{"compound": "amorphous SiO2 with 4.1 OH per nm²", "system": "reaction [C4H9O3P]H* + Ru(EtCp)2 → [C4H9O3P]Ru(EtCp)* + EtCpH (Ru(EtCp)2 = bis(ethylcyclopentadienyl)ruthenium) at a full inhibitor layer of butylphosphonic acid (bound by BuPO3H2 + OH* → PC4H10O3* + H2O; 3.4 per nm²), 1.45 nm² cell, gas at 10 Pa", "method": "transition-state theory on HSE06-D3(BJ)//r2SCAN+rVV10", "remark": "not checked against measurements; an upper limit; from a constrained structure, not a true saddle; one patch of a glass that a learned potential made; the slab has a lower form; with estimated vibrations", "Arrhenius parameter Ea for the rate constant from the adsorbed state at 250 °C [eV]": 3.21, "log10 of the rate constant from the adsorbed state in s⁻¹ at 250 °C": -19.8, "log kb (base 10, backward reaction, s⁻¹) at 250 °C": 1.1, "log10 of the reactive sticking probability at 250 °C": -31.9}
{"compound": "amorphous Si3N4 with surface densities of 4.3 NH2 and 4.3 NH per nm²", "system": "reaction Ru(tmm)(CO)3 → Ru(tmm)(CO)2* + CO (Ru(tmm)(CO)3 = tricarbonyl(trimethylenemethane)ruthenium) at a full inhibitor layer of dichlorodimethylsilane (bound by SiMe2Cl2 + H* → SiC2H6Cl* + HCl; 2.6 per nm²), less one molecule per cell,, 1.16 nm² slab cell, gas phase at 10 Pa", "method": "transition-state theory on optB88-vdW//r2SCAN+rVV10", "remark": "not checked against measurements; an unconfirmed saddle; its edge-sharing tetrahedra may be unusually reactive; one patch of a glass that a learned potential made; the slab has a lower form; with estimated vibrations", "Arrhenius parameter Ea for the rate constant from the adsorbed state at 250 °C [eV]": 1.78, "log10 of the rate constant from the adsorbed state in s⁻¹ at 250 °C": -3.7, "log kb (base 10, backward reaction, s⁻¹) at 250 °C": 8.7, "log10 of the reactive sticking probability at 250 °C": -14.7}